Cu (space group Fm-3m), solute Mg on the (100) surface, unreconstructed, with the step along [011], on the vicinal (9 -1 1) surface with terraces 11.4 Å wide, one Mg per 7.6 Å of step, with Mg in place of a top-layer Cu atom in the terrace's middle
functional: PBEsol
remark: converged only to about 0.04 eV
change in the work function from the clean surface's: -0.18 eV